{"compound": "trigonal ZnCd2SeTe2", "space_group": "P3m1", "method": "PET-OMat-S+D3(BJ) (machine-learned potential)", "C44 [GPa]": 12.08, "VRH Poisson's ratio": 0.348, "longitudinal wave speed c_L in a polycrystal [km/s]": 3.375, "v_t (polycrystal) [km/s]": 1.629, "θ_D^el [K]": 174.7}
{"compound": "AsPSeTe2", "space_group": "R3m", "method": "PET-OMAD-S+D3(BJ) (machine-learned potential)", "C44 [GPa]": 32.58, "VRH Poisson's ratio": 0.301, "longitudinal wave speed c_L in a polycrystal [km/s]": 3.757, "v_t (polycrystal) [km/s]": 2.004, "θ_D^el [K]": 234.5}
{"compound": "tetragonal TaAlCa2O6", "space_group": "P4/mmm", "method": "SevenNet-l3i5 (machine-learned potential)", "C44 [GPa]": 79.80}
{"compound": "trigonal Zn4Be4S7Se", "space_group": "P3m1", "method": "PET-OMat-S (machine-learned potential)", "C44 [GPa]": 34.04}
{"compound": "In7CCl12", "space_group": "R-3", "method": "PET-MAD-S 1.6 (machine-learned potential)", "C44 [GPa]": 7.89}
{"compound": "hexagonal Ti3SeS2", "space_group": "P-6m2", "method": "PET-OMat-S (machine-learned potential)", "C44 [GPa]": 128.8, "VRH Poisson's ratio": 0.205, "longitudinal wave speed c_L in a polycrystal [km/s]": 7.032, "v_t (polycrystal) [km/s]": 4.282, "θ_D^el [K]": 562.5}
{"compound": "CdHg2STe2", "space_group": "P3m1", "method": "MACE-MPA-0 (machine-learned potential)", "C44 [GPa]": 11.62, "VRH Poisson's ratio": 0.335, "longitudinal wave speed c_L in a polycrystal [km/s]": 2.854, "v_t (polycrystal) [km/s]": 1.421, "θ_D^el [K]": 147.0}
{"compound": "trigonal Zn3Mg3S5Se", "space_group": "P3m1", "method": "PET-OMat-S (machine-learned potential)", "C44 [GPa]": 19.21}
{"compound": "trigonal WZrRb2Cl6", "space_group": "P-3m1", "method": "MACE-MPA-0 (machine-learned potential)", "remark": "doubtful: it relaxed to a cell whose proportions differ from the given one's by over 8%", "C44 [GPa]": 7.42, "VRH Poisson's ratio": 0.328, "longitudinal wave speed c_L in a polycrystal [km/s]": 3.159, "v_t (polycrystal) [km/s]": 1.598, "θ_D^el [K]": 179.3}
{"compound": "trigonal Sn3N4", "space_group": "P31c", "method": "SevenNet-l3i5 (machine-learned potential)", "C44 [GPa]": 39.25}
{"compound": "cubic CaY2Se4", "space_group": "Fd-3m", "method": "GGA-PBE", "C44 [GPa]": 18.77, "VRH Poisson's ratio": 0.393, "longitudinal wave speed c_L in a polycrystal [km/s]": 3.927, "v_t (polycrystal) [km/s]": 1.652, "θ_D^el [K]": 177.2}
{"compound": "Hg4SnSe5", "space_group": "I4/mmm", "method": "PET-OMat-S (machine-learned potential)", "C44 [GPa]": 17.46, "VRH Poisson's ratio": 0.339, "longitudinal wave speed c_L in a polycrystal [km/s]": 2.938, "v_t (polycrystal) [km/s]": 1.449, "θ_D^el [K]": 165.4}
{"compound": "Li2AgAl", "space_group": "Fm-3m", "method": "GGA-PBEsol", "C44 [GPa]": 54.32, "VRH Poisson's ratio": 0.316}
{"compound": "trigonal Ga2InLuO6", "space_group": "P-3m1", "method": "GGA-PBEsol", "C44 [GPa]": 99.55, "VRH Poisson's ratio": 0.316, "longitudinal wave speed c_L in a polycrystal [km/s]": 6.223, "v_t (polycrystal) [km/s]": 3.229, "θ_D^el [K]": 473.8}
{"compound": "TiCu", "space_group": "P-6m2", "method": "EAM (force field)", "remark": "doubtful: it relaxed to a cell whose proportions differ from the given one's by over 8%", "C44 [GPa]": 37.03, "VRH Poisson's ratio": 0.345, "longitudinal wave speed c_L in a polycrystal [km/s]": 4.795, "v_t (polycrystal) [km/s]": 2.334, "θ_D^el [K]": 316.1, "expt.": "Cu0.5Ti0.5 (alloy, amorphous): Debye temperature 326 K (calorimetric, melt-spun ribbon, from low-temperature T^3 term, pulse calorimetry); TiCu (amorphous): Poisson's ratio 0.36 (293 K)"}
{"compound": "hexagonal AlScY2O6", "space_group": "P-6m2", "method": "MACE-MPA-0 (machine-learned potential)", "C44 [GPa]": 95.81}
{"compound": "Ga4P2AsSb", "space_group": "I-4", "method": "PET-MAD-S 1.6+D3(BJ) (machine-learned potential)", "C44 [GPa]": 55.48, "VRH Poisson's ratio": 0.242, "Vickers hardness H_V from an empirical formula [GPa]": 6.416, "longitudinal wave speed c_L in a polycrystal [km/s]": 5.011, "v_t (polycrystal) [km/s]": 2.922, "θ_D^el [K]": 342.2}
{"compound": "rhombohedral GaIn6N7", "space_group": "R3m", "method": "SevenNet-0 (machine-learned potential)", "C44 [GPa]": 44.06, "VRH Poisson's ratio": 0.312, "Vickers hardness H_V from an empirical formula [GPa]": 7.649, "longitudinal wave speed c_L in a polycrystal [km/s]": 5.322, "v_t (polycrystal) [km/s]": 2.784, "θ_D^el [K]": 371.5}
{"compound": "trigonal Mg6SSe5", "space_group": "P3m1", "method": "PET-MAD-S 1.6 (machine-learned potential)", "C44 [GPa]": 15.63, "VRH Poisson's ratio": 0.340, "longitudinal wave speed c_L in a polycrystal [km/s]": 4.839, "v_t (polycrystal) [km/s]": 2.382, "θ_D^el [K]": 269.7}
{"compound": "Cu", "method": "GGA-PBE", "C44 [GPa]": 78.04, "VRH Poisson's ratio": 0.338, "longitudinal wave speed c_L in a polycrystal [km/s]": 4.840, "v_t (polycrystal) [km/s]": 2.393, "θ_D^el [K]": 349.4, "expt.": "C44 75 GPa (from elastic measurements), Poisson's ratio 0.36 (>99.95% purity), longitudinal speed of sound 4660 m/s (ultrasonic), transverse speed of sound 2270 m/s (298 K, rolled), Debye temperature 343 K (calorimetric, low temperature)"}
{"compound": "trigonal HfTaN", "space_group": "P31m", "method": "PET-OMAD-S (machine-learned potential)", "C44 [GPa]": 129.7, "VRH Poisson's ratio": 0.271, "longitudinal wave speed c_L in a polycrystal [km/s]": 5.039, "v_t (polycrystal) [km/s]": 2.823, "θ_D^el [K]": 388.5}
{"compound": "trigonal Be2MgAs2", "space_group": "P-3m1", "method": "vdW-DF-cx", "remark": "doubtful", "C44 [GPa]": 21.69, "VRH Poisson's ratio": 0.331, "longitudinal wave speed c_L in a polycrystal [km/s]": 6.772, "v_t (polycrystal) [km/s]": 3.407, "θ_D^el [K]": 450.4}
{"compound": "L12 Ru3Nb", "system": "at 7.5 GPa", "method": "GGA-PBEsol", "C44 [GPa]": 203.1, "VRH Poisson's ratio": 0.296, "longitudinal wave speed c_L in a polycrystal [km/s]": 6.710, "v_t (polycrystal) [km/s]": 3.609, "θ_D^el [K]": 498.8}
{"compound": "tetragonal ZnCu2Ga", "space_group": "P4/mmm", "method": "SevenNet-l3i5 (machine-learned potential)", "C44 [GPa]": 14.23, "VRH Poisson's ratio": 0.439, "longitudinal wave speed c_L in a polycrystal [km/s]": 3.999, "v_t (polycrystal) [km/s]": 1.323, "θ_D^el [K]": 188.8}
{"compound": "rhombohedral Fe4MgCaO8", "space_group": "R3m", "method": "rigid-ion Morse (force field)", "C44 [GPa]": 47.65, "VRH Poisson's ratio": 0.345, "longitudinal wave speed c_L in a polycrystal [km/s]": 7.510, "v_t (polycrystal) [km/s]": 3.649, "θ_D^el [K]": 549.5}
{"compound": "tetragonal CoSrCO2", "space_group": "P4/mmm", "method": "CHGNet 0.3.0 (machine-learned potential)", "C44 [GPa]": 23.97, "VRH Poisson's ratio": 0.333, "longitudinal wave speed c_L in a polycrystal [km/s]": 6.294, "v_t (polycrystal) [km/s]": 3.147, "θ_D^el [K]": 466.9}
{"compound": "rhombohedral CoLi3F6", "space_group": "R-3", "method": "PET-OMat-S (machine-learned potential)", "C44 [GPa]": 31.29, "VRH Poisson's ratio": 0.310, "longitudinal wave speed c_L in a polycrystal [km/s]": 5.052, "v_t (polycrystal) [km/s]": 2.650, "θ_D^el [K]": 406.3}
{"compound": "tetragonal NbTiBa2O6", "space_group": "P4/mmm", "method": "MACE-MPA-0 (machine-learned potential)", "C44 [GPa]": 85.17}
{"compound": "Al3PBiSb", "space_group": "P3m1", "method": "GGA-PBE", "C44 [GPa]": 25.57, "VRH Poisson's ratio": 0.277, "longitudinal wave speed c_L in a polycrystal [km/s]": 4.466, "v_t (polycrystal) [km/s]": 2.482, "θ_D^el [K]": 271.8}
{"compound": "tetragonal In3GaAs2Bi2", "space_group": "P-4m2", "method": "PBEsol+D3", "remark": "doubtful", "C44 [GPa]": 27.82, "VRH Poisson's ratio": 0.347, "longitudinal wave speed c_L in a polycrystal [km/s]": 3.292, "v_t (polycrystal) [km/s]": 1.595, "θ_D^el [K]": 169.3}
{"compound": "tetragonal Pt2Co3Si10", "space_group": "I4/mmm", "method": "PET-OMat-S (machine-learned potential)", "C44 [GPa]": 49.81, "VRH Poisson's ratio": 0.348, "longitudinal wave speed c_L in a polycrystal [km/s]": 5.617, "v_t (polycrystal) [km/s]": 2.712, "θ_D^el [K]": 375.7}
{"compound": "rhombohedral GeSi6C7", "space_group": "R3m", "method": "SevenNet-0 (machine-learned potential)", "C44 [GPa]": 102.6}